Task: estimate the r2SCAN+rVV10 result for C30H24Cl2CuN4O2 [P-1].
Answer: magnetisation μ0M 0.018 T

Q: What does DFT-r2SCAN give for Co3CrZr2 [R-3m]?
A: The magnetisation μ0M is 0.67 T and the spin polarization ratio at the Fermi level is 4 %.

Q: What does DFT-r2SCAN give for Eu3Rh4Pb13 [Pm-3n]?
A: The magnetisation μ0M is 0.16 T and the spin polarization ratio at the Fermi level is 6 %.

Q: What does r2SCAN+rVV10 give for AgBa4Pt [C2/c]?
A: The magnetisation μ0M is 0.017 T and the spin polarization ratio at the Fermi level is 5 %.